First-principles data

According to PW91, Ti2CuAl (Pmmm, orthorhombic) has a DOS near E_F (about ±0.2 eV) of 1.012 states/eV per atom.